Computed values

Q: What does r2SCAN+U give for NiTeO4 [P-421m]?
A: The density is 6.33 g cm⁻³ and the energy relative to the most stable decomposition products is 22 meV atom⁻¹.

Task: estimate the DFT (PBE) result for BaBiBS4 [C2/m, no. 12].
Answer: density 4.43 g cm⁻³, energy relative to the most stable decomposition products 7 meV atom⁻¹ and atomization energy per atom 4.23 eV/atom

Q: What does DFT (r2SCAN) give for ruthenium tetraphosphide (RuP4) [P-1, no. 2]?
A: The density is 4.76 g cm⁻³, the energy relative to the most stable decomposition products is 7 meV atom⁻¹ and the atomization energy per atom is 4.49 eV/atom.
Experimentally, RuP4 (r (CdP4 type), P21/c) has a density of 4.86 g/cm³ (298 K, X-ray density).

Task: estimate the DFT (r2SCAN) result for ordered Ba0.5Sr0.5Be2P2 [P4/mmm, no. 123].
Answer: density 3.66 g cm⁻³, energy relative to the most stable decomposition products 2 meV atom⁻¹ and atomization energy per atom 4.10 eV/atom

Q: What does DFT (r2SCAN) give for Hf2Ni3Si4 [Cmce, no. 64]?
A: The density is 8.98 g cm⁻³, the atomization energy per atom is 5.80 eV/atom and the DOS at E_F is 0.333 per eV per atom.

Task: estimate the DFT (r2SCAN) result for Sc2CrBe3 [P63/mmc] (no spin).
Answer: density 3.45 g cm⁻³, atomization energy per atom 3.71 eV/atom and DOS at E_F 0.85 per eV per atom

Task: estimate the r2SCAN+D4 result for P2Br7Cl11 [P1].
Answer: density 2.57 g cm⁻³ and energy relative to the most stable decomposition products 25 meV atom⁻¹

Q: What does DFT (r2SCAN) give for orthorhombic perchlorate of potash?
A: The density is 2.57 g cm⁻³, the energy relative to the most stable decomposition products is 28 meV atom⁻¹ and the atomization energy per atom is 2.99 eV/atom.
Experimentally, it has a density of 2.52 g/cm³ (orthorhombic).